Computed values

- cleavage of the Ge–Si bond by aqueous F⁻ in the Ge(SiH₃)(OH)₂-SiH₃ cluster model of SiGe, 1 further explicit water, etchant at 1 mol/L, associative path: PBE0-D3(BJ)/SMD//B3LYP-D4 (remark: this method missed its lab check; with so few waters the separated reactants lie too high, so the etchant seems too reactive; ωB97M-V's barriers for Ge and SiGe are far above those from measured etch rates) Gibbs free energy of activation ΔG‡ at 25 °C for the greatest climb from the reactants or any previously reached minimum 92.3 kJ mol⁻¹, log10 of the per-bond transition state theory rate in s⁻¹ at 25 °C in 1 M etchant -3.4
- Ge–N bond scission by HF(aq) in the Ge(OH)₃-NHGe(OH)₃ cluster model of an oxidized Ge nitride surface, 1 M etchant, 3 more waters treated explicitly, associative channel: r²SCAN-D4/SMD//B3LYP-D4 (remark: this method missed its lab check) Gibbs free energy of activation ΔG‡ at 25 °C for the greatest climb from the reactants or any previously reached minimum 21.7 kJ mol⁻¹, log10 of the per-bond transition state theory rate in s⁻¹ at 25 °C in 1 M etchant 9.0
- the aqueous cleavage of the Si-N bond of Si(NH2)2F-NHSiH3 (a cluster model of silicon nitride) by H3PO4, 6 further explicit waters, etchant at 1 mol/L, associative path: ωB97M-V/C-PCM//B3LYP-D4 (remark: this method missed its lab check; probably overstates the barrier, as another protonated group would leave first; ωB97M-V's Si-N barriers are far below those from measured etch rates) Gibbs free energy of activation ΔG‡ at 25 °C for the greatest climb from the reactants or any previously reached minimum 38.8 kJ mol⁻¹, log10 of the per-bond transition state theory rate in s⁻¹ at 25 °C in 1 M etchant 6.0
- aqueous cleavage of the Ga-O bond of Ga(OH)2(H2O)-OIn(OH)2(H2O) (a cluster model of an oxide of In, Ga, Zn or Sn, such as IGZO or ITO) by HF with H3O⁺, pathway with the new ligand coordinating to the metal first, 3 additional explicit waters, preformed etchant complex at 1 mol/L: ωB97M-V/C-PCM//B3LYP-D4 (remark: this method missed its lab check; the metal has fewer neighbors than in many solids, so may react far more easily than its film; the metal may hold too few waters; ωB97M-V's barriers on metals are below measured ones; forms with a further bridge, which can be much lower, were left out) Gibbs free energy of activation ΔG‡ at 25 °C for the greatest climb from the reactants or any previously reached minimum 64.9 kJ mol⁻¹, lg(k/s⁻¹) per bond from Eyring theory at 25 °C and c(preassociated etchant) = 1 mol/L 1.4
- aqueous cleavage of the B-O bond of B(OH)2-OSi(OH)3 (a cluster model of borosilicate glass) by HF2⁻ with NH4⁺, extra explicit H2O: 3, etchant: 1 mol/L, preassociated, mechanism: associative: ωB97M-V/SMD//B3LYP-D4 (remark: this method missed its lab check) Gibbs free energy of activation ΔG‡ at 25 °C for the greatest climb from the reactants or any previously reached minimum 39.7 kJ mol⁻¹, lg(k/s⁻¹) per bond from Eyring theory at 25 °C and c(preassociated etchant) = 1 mol/L 5.8
- wet-chemical scission of the titanium silicate model compound Ti(OH)₃–OSi(OH)₃ at its Ti–O bond by aqueous H₂O₂ along a pathway that conserves the O–O bond, plus 3 explicit H2O, etchant conc. 1 M, route beginning with attachment of the incoming group to the metal: r²SCAN-D4/SMD//B3LYP-D4 (remark: this method missed its lab check; a lower path may exist; the metal has fewer neighbors than in many solids, so may react far more easily than its film; the metal may hold too few waters; ωB97M-V's barriers on metals are below measured ones; forms with a further bridge, which can be much lower, were left out) Gibbs free energy of activation ΔG‡ at 25 °C for the greatest climb from the reactants or any previously reached minimum 41.2 kJ mol⁻¹, log10 of the per-bond transition state theory rate in s⁻¹ at 25 °C in 1 M etchant 5.6
- the aqueous cleavage of the Si-H bond of Si(SiH3)(OH)2-H (a cluster model of silicon) by HF, 3 further explicit waters, etchant at 1 mol/L, associative path: DLPNO-CCSD(T)/CBS//B3LYP-D4 plus ωB97M-V/SMD solvation (remark: this method missed its lab check) Gibbs free energy of activation ΔG‡ at 25 °C for the greatest climb from the reactants or any previously reached minimum 71.7 kJ mol⁻¹, log10 of the per-bond transition state theory rate in s⁻¹ at 25 °C in 1 M etchant 0.2
- reaction Si(OH)₃-OTi(OH)₃ + H₃PO₄ (aqueous Si–O cleavage, Ti silicate cluster model), 3 extra explicit H2O, [etchant] = 1 M, associative alternative to the lowest pathway found: PBE0-D3(BJ)/SMD//B3LYP-D4 (remark: this method missed its lab check; the metal has fewer neighbors than in many solids, so may react far more easily than its film; the metal may hold too few waters; forms with a further bridge, which can be much lower, were left out) Gibbs free energy of activation ΔG‡ at 25 °C for the greatest climb from the reactants or any previously reached minimum 74.8 kJ mol⁻¹
- the aqueous cleavage of the Si-Br bond of SiH2(SiH3)-Br (a cluster model of silicon after a halogen's etch) by acid hydrolysis with H3O⁺, 3 further explicit waters, etchant at 1 mol/L, associative path: DLPNO-CCSD(T)/CBS//B3LYP-D4 plus ωB97M-V/SMD solvation (remark: this method missed its lab check; rough, as its top isn't a saddle; probably too high, as the hydronium must stay beside the bond) Gibbs free energy of activation ΔG‡ at 25 °C for the greatest climb from the reactants or any previously reached minimum 67.0 kJ mol⁻¹, log10 of the per-bond transition state theory rate in s⁻¹ at 25 °C in 1 M etchant 1.1
- aqueous cleavage of the Si-O bond of Si(OH)3-OPO(OH)2 (a cluster model of phosphosilicate glass) by water (helped by H3PO4), 3 extra explicit H2O, [etchant] = 1 M, associative alternative to the lowest pathway found: LC-ωPBE-D3(BJ)/SMD//B3LYP-D4 (remark: this method missed its lab check) Gibbs free energy of activation ΔG‡ at 25 °C for the greatest climb from the reactants or any previously reached minimum 65.2 kJ mol⁻¹
- H₂PO₄⁻ attack on a Ga(OH)₂(H₂O)-OGa(OH)₂(H₂O) cluster representing Ga₂O₃ with Ga–O bond rupture in aqueous medium, alternative path (not the lowest found) with the incoming ligand adding to the metal first, 3 extra explicit waters, 1 M etchant: LC-ωPBE-D3(BJ)/SMD//B3LYP-D4 (remark: this method missed its lab check; the metal has fewer neighbors than in many solids, so may react far more easily than its film; the metal may hold too few waters; ωB97M-V's barriers on metals are below measured ones; forms with a further bridge, which can be much lower, were left out) Gibbs free energy of activation ΔG‡ at 25 °C for the greatest climb from the reactants or any previously reached minimum 28.3 kJ mol⁻¹
- cleavage of the Si–N bond of the silicon nitride cluster model Si(NH₂)₂F-NHSiH₃ by HF in aqueous solution, 6 extra explicit H2O, [etchant] = 1 M, associative alternative to the lowest pathway found: PBE0-D3(BJ)/SMD//B3LYP-D4 (remark: this method missed its lab check; ωB97M-V's Si-N barriers are far below those from measured etch rates) Gibbs free energy of activation ΔG‡ at 25 °C for the greatest climb from the reactants or any previously reached minimum 58.2 kJ mol⁻¹
- aqueous cleavage of the Si-H bond of Si(OSiH3)3-H (a cluster model of silicon's native oxide) by F⁻ with NH4⁺, extra explicit H2O: 3, etchant: 1 mol/L, preassociated, mechanism: associative: r²SCAN-D4/SMD//B3LYP-D4 (remark: this method missed its lab check; B3LYP-D4 and ωB97M-V disagree, so the saddle may be misplaced) Gibbs free energy of activation ΔG‡ at 25 °C for the greatest climb from the reactants or any previously reached minimum 62.7 kJ mol⁻¹, lg(k/s⁻¹) per bond from Eyring theory at 25 °C and c(preassociated etchant) = 1 mol/L 1.8
- aqueous reaction Si(NHSiH₃)(NH₂)₂-NH₂ + HF + H₃O⁺ (Si–N cleavage, silicon nitride cluster model), extra explicit H2O: 3, etchant: 1 mol/L, preassociated, mechanism: associative: PBE0-D3(BJ)/SMD//B3LYP-D4 (remark: this method missed its lab check; ωB97M-V's Si-N barriers are far below those from measured etch rates) Gibbs free energy of activation ΔG‡ at 25 °C for the greatest climb from the reactants or any previously reached minimum 35.6 kJ mol⁻¹, lg(k/s⁻¹) per bond from Eyring theory at 25 °C and c(preassociated etchant) = 1 mol/L 6.6
- Si-N bond breaking by HF(aq) together with H₃O⁺(aq) in a cluster model of polysilazane or H-rich silicon nitride (SiH₃-NHSiH₃), extra explicit H2O: 3, etchant: 1 mol/L, preassociated, mechanism: associative, path: alternative to lowest found: PBE0-D3(BJ)/SMD//B3LYP-D4 (remark: this method missed its lab check; rough, as a constrained structure stands in for a saddle; ωB97M-V's Si-N barriers are far below those from measured etch rates) Gibbs free energy of activation ΔG‡ at 25 °C for the greatest climb from the reactants or any previously reached minimum 35.3 kJ mol⁻¹
- the aqueous cleavage of the Si-O bond of Si(OH)3-OHf(OH)3 (a cluster model of a silicate of Hf) by H3PO4, 3 further explicit waters, etchant at 1 mol/L, associative path: ωB97M-V/SMD//B3LYP-D4 (remark: this method missed its lab check; the metal has fewer neighbors than in many solids, so may react far more easily than its film; the metal may hold too few waters; forms with a further bridge, which can be much lower, were left out) Gibbs free energy of activation ΔG‡ at 25 °C for the greatest climb from the reactants or any previously reached minimum 63.9 kJ mol⁻¹, log10 of the per-bond transition state theory rate in s⁻¹ at 25 °C in 1 M etchant 1.6
- OH⁻ attack on a Ge(OH)₂F-SiH₃ cluster representing SiGe with Ge–Si bond rupture in aqueous medium, 3 extra explicit H2O, [etchant] = 1 M, associative alternative to the lowest pathway found: LC-ωPBE-D3(BJ)/SMD//B3LYP-D4 (remark: this method missed its lab check; ωB97M-V's barriers for Ge and SiGe are far above those from measured etch rates) Gibbs free energy of activation ΔG‡ at 25 °C for the greatest climb from the reactants or any previously reached minimum 126.4 kJ mol⁻¹
- aqueous cleavage of the Si-N bond of Si(NH2)2F-NHSiH3 (a cluster model of silicon nitride) by acetic acid, 3 extra explicit H2O, [etchant] = 1 M, associative alternative to the lowest pathway found: PBE0-D3(BJ)/SMD//B3LYP-D4 (remark: this method missed its lab check; ωB97M-V's Si-N barriers are far below those from measured etch rates) Gibbs free energy of activation ΔG‡ at 25 °C for the greatest climb from the reactants or any previously reached minimum 50.7 kJ mol⁻¹
- cleavage of the Si–N bond by aqueous F⁻ in the Si(OH)₃-N(CH₃)₂ cluster model of SiCN, 1 M etchant, 3 more waters treated explicitly, associative channel: ωB97M-V/SMD//B3LYP-D4 (remark: this method missed its lab check; ωB97M-V's Si-N barriers are far below those from measured etch rates) Gibbs free energy of activation ΔG‡ at 25 °C for the greatest climb from the reactants or any previously reached minimum 46.9 kJ mol⁻¹, log10 of the per-bond transition state theory rate in s⁻¹ at 25 °C in 1 M etchant 4.6, log10 of the bimolecular Eyring rate constant per bond (L mol⁻¹ s⁻¹, 25 °C, dilute limit) 4.6
- aqueous-phase reaction of NH₃ with Si(SiH₃)(OH)₂-SiH₃ (Si cluster model) that breaks the Si-Si bond, 3 extra explicit H2O, [etchant] = 1 M, associative alternative to the lowest pathway found: r²SCAN-D4/SMD//B3LYP-D4 (remark: this method missed its lab check) Gibbs free energy of activation ΔG‡ at 25 °C for the greatest climb from the reactants or any previously reached minimum 92.1 kJ mol⁻¹
- the aqueous cleavage of the Si-N bond of Si(OH)3-NHSi(CH3)3 (a cluster model of SiCN) by OH⁻, 3 further explicit waters, etchant at 1 mol/L, an alternative to the lowest path found, associative path: ωB97M-V/C-PCM//B3LYP-D4 (remark: this method missed its lab check; ωB97M-V's Si-N barriers are far below those from measured etch rates) Gibbs free energy of activation ΔG‡ at 25 °C for the greatest climb from the reactants or any previously reached minimum 60.7 kJ mol⁻¹
- aqueous cleavage of the Si-C bond of Si(OH)3-CH2Cl (a cluster model of a low-k film, as made or after a plasma) by acid hydrolysis with H3O⁺, adduct-free direct pathway, 1 M etchant, 3 added explicit waters: r²SCAN-D4/SMD//B3LYP-D4 (remark: this method missed its lab check; probably too high, as the hydronium must stay beside the bond) Gibbs free energy of activation ΔG‡ at 25 °C for the greatest climb from the reactants or any previously reached minimum 179.1 kJ mol⁻¹, log10 of the per-bond transition state theory rate in s⁻¹ at 25 °C in 1 M etchant -18.6
- aqueous oxidation of the Si-C bond of Si(OH)3-CH3 (a cluster model of a low-k organosilicate) by H2O2 with F⁻, 1 mol dm⁻³ preassociated etchant, 3 further water molecules treated explicitly, oxidation in more than one elementary step: PBE0-D3(BJ)/SMD//B3LYP-D4 (remark: this method missed its lab check) Gibbs free energy of activation ΔG‡ at 25 °C for the greatest climb from the reactants or any previously reached minimum 144.9 kJ mol⁻¹, lg(k/s⁻¹) per bond from Eyring theory at 25 °C and c(preassociated etchant) = 1 mol/L -12.6
- cleavage of the Si–H bond in the Si(OSiH₃)₃–H cluster model of native silicon oxide by OH⁻ in aqueous solution, 1 M etchant, 3 more waters treated explicitly, associative channel: r²SCAN-D4/SMD//B3LYP-D4 (remark: this method missed its lab check) Gibbs free energy of activation ΔG‡ at 25 °C for the greatest climb from the reactants or any previously reached minimum 40.3 kJ mol⁻¹, log10 of the per-bond transition state theory rate in s⁻¹ at 25 °C in 1 M etchant 5.7
- the aqueous cleavage of the B-O bond of [B(OH)F2-OSiH3]⁻ (a cluster model of borosilicate glass) by F⁻, 3 further explicit waters, etchant at 1 mol/L, an alternative to the lowest path found, direct path with no adduct: r²SCAN-D4/SMD//B3LYP-D4 (remark: this method missed its lab check; continuum solvation is poor at so high a charge) Gibbs free energy of activation ΔG‡ at 25 °C for the greatest climb from the reactants or any previously reached minimum 141.1 kJ mol⁻¹
- the aqueous cleavage of the Si-O bond of SiF3-OSi(OH)2F (a cluster model of SiO2) by acid hydrolysis with H3O⁺, 3 further explicit waters, etchant at 1 mol/L, associative path: ωB97M-V/C-PCM//B3LYP-D4 (remark: this method missed its lab check; probably too high, as the hydronium must stay beside the bond) Gibbs free energy of activation ΔG‡ at 25 °C for the greatest climb from the reactants or any previously reached minimum 89.2 kJ mol⁻¹, log10 of the per-bond transition state theory rate in s⁻¹ at 25 °C in 1 M etchant -2.8
- the aqueous cleavage of the Si-Ge bond of Si(GeH3)(OH)2-GeH3 (a cluster model of SiGe) by NH3, 3 further explicit waters, etchant at 1 mol/L, associative path: LC-ωPBE-D3(BJ)/SMD//B3LYP-D4 (remark: this method missed its lab check; ωB97M-V's barriers for Ge and SiGe are far above those from measured etch rates) Gibbs free energy of activation ΔG‡ at 25 °C for the greatest climb from the reactants or any previously reached minimum 86.8 kJ mol⁻¹, log10 of the per-bond transition state theory rate in s⁻¹ at 25 °C in 1 M etchant -2.4
- the aqueous cleavage of the Sb-O bond of Sb(OH)2-OSb(OH)2 (a cluster model of the native oxide of a III-V compound of Sb) by F⁻, 3 further explicit waters, etchant at 1 mol/L, associative path: r²SCAN-D4/SMD//B3LYP-D4 (remark: this method missed its lab check) Gibbs free energy of activation ΔG‡ at 25 °C for the greatest climb from the reactants or any previously reached minimum 45.8 kJ mol⁻¹, log10 of the per-bond transition state theory rate in s⁻¹ at 25 °C in 1 M etchant 4.8
- aqueous-phase scission of the germanium–tin bond in GeF₃-SnH₃ (a molecular model for GeSn) by HF, 1 M etchant plus 3 more explicit water molecules, associative channel, second alternative to the lowest channel identified: ωB97M-V/C-PCM//B3LYP-D4 (remark: this method missed its lab check) Gibbs free energy of activation ΔG‡ at 25 °C for the greatest climb from the reactants or any previously reached minimum 197.5 kJ mol⁻¹
- the aqueous cleavage of the Si-O bond of Si(OSiH3)2(SiH3)-OSiH3 (a cluster model of silicon's native oxide) by acid hydrolysis with H3O⁺, 3 further explicit waters, etchant at 1 mol/L, associative path: PBE0-D3(BJ)/SMD//B3LYP-D4 (remark: this method missed its lab check; probably too high, as the hydronium must stay beside the bond) Gibbs free energy of activation ΔG‡ at 25 °C for the greatest climb from the reactants or any previously reached minimum 98.4 kJ mol⁻¹, log10 of the per-bond transition state theory rate in s⁻¹ at 25 °C in 1 M etchant -4.4
- hydrolysis of the Y–O bond in the Y₂O₃ cluster model Y(OH)F(H₂O)-OY(OH)₂(H₂O) by H2O in aqueous solution, model with 3 extra explicit waters, bond hydrolysis in pure water: LC-ωPBE-D3(BJ)/SMD//B3LYP-D4 (remark: this method missed its lab check; the metal has fewer neighbors than in many solids, so may react far more easily than its film; the metal may hold too few waters; ωB97M-V's barriers on metals are below measured ones; forms with a further bridge, which can be much lower, were left out) Gibbs free energy of activation ΔG‡ at 25 °C for the greatest climb from the reactants or any previously reached minimum 42.1 kJ mol⁻¹, log10 of the Eyring rate constant per bond (s⁻¹) in pure water at 25 °C 5.4
- wet-etch reaction in which aqueous OH⁻ breaks the Ge-Ge bond of germanium modeled as a GeF₃-GeH₃ cluster, 1 M etchant, 3 more waters treated explicitly, associative channel: ωB97M-V/SMD//B3LYP-D4 (remark: this method missed its lab check; ωB97M-V's barriers for Ge and SiGe are far above those from measured etch rates) Gibbs free energy of activation ΔG‡ at 25 °C for the greatest climb from the reactants or any previously reached minimum 137.7 kJ mol⁻¹, log10 of the per-bond transition state theory rate in s⁻¹ at 25 °C in 1 M etchant -11.3, log10 of the bimolecular Eyring rate constant per bond (L mol⁻¹ s⁻¹, 25 °C, dilute limit) -0.4